compound; space group; theory; remark; maximum zone-center phonon frequency (no LO-TO splitting) [cm^-1]
Rb3KSe2 (rubidium potassium selenide); #115; PBEsol; without LO-TO splitting; 117